SnO$_{2}$–Ga$_{2}$O$_{3}$–SiO$_{2}$ glass (71.1 mol% SnO$_{2}$, 11.1 mol% Ga$_{2}$O$_{3}$, 17.8 mol% SiO$_{2}$) by r²SCAN+rVV10 (remark: a learned potential made the glass; this method failed its lab check; its conductivities tend to be low) -> harmonic (Allen-Feldman) thermal conductivity at 100 K 0.402 W m⁻¹ K⁻¹, harmonic (Allen-Feldman) thermal conductivity at 150 K 0.537 W m⁻¹ K⁻¹, harmonic (Allen-Feldman) thermal conductivity at 200 K 0.628 W m⁻¹ K⁻¹, harmonic (Allen-Feldman) thermal conductivity at 250 K 0.691 W m⁻¹ K⁻¹, harmonic (Allen-Feldman) thermal conductivity at 400 K 0.791 W m⁻¹ K⁻¹, harmonic (Allen-Feldman) thermal conductivity at 500 K 0.822 W m⁻¹ K⁻¹
SiO$_{2}$–ZnO–Al$_{2}$O$_{3}$ glass (71.7 mol% SiO$_{2}$, 19.6 mol% ZnO, 8.7 mol% Al$_{2}$O$_{3}$) by r²SCAN+rVV10 (remark: a learned potential made the glass; this method failed its lab check; its conductivities tend to be low) -> harmonic (Allen-Feldman) thermal conductivity at 600 K 1.05 W m⁻¹ K⁻¹
Se$_{90}$Si$_{10}$ glass by r²SCAN+rVV10 (remark: a learned potential made the glass; this method failed its lab check; its conductivities tend to be low) -> harmonic (Allen-Feldman) thermal conductivity at 600 K 0.126 W m⁻¹ K⁻¹
Si$_{0.87}$Ca$_{0.13}$O$_{0.48}$N$_{0.93}$ glass by r²SCAN+rVV10 (remark: a learned potential made the glass; this method failed its lab check; its conductivities tend to be low) -> harmonic (Allen-Feldman) thermal conductivity at 100 K 0.438 W m⁻¹ K⁻¹, harmonic (Allen-Feldman) thermal conductivity at 150 K 0.681 W m⁻¹ K⁻¹, harmonic (Allen-Feldman) thermal conductivity at 200 K 0.863 W m⁻¹ K⁻¹, harmonic (Allen-Feldman) thermal conductivity at 250 K 0.999 W m⁻¹ K⁻¹, harmonic (Allen-Feldman) thermal conductivity at 400 K 1.24 W m⁻¹ K⁻¹, harmonic (Allen-Feldman) thermal conductivity at 500 K 1.33 W m⁻¹ K⁻¹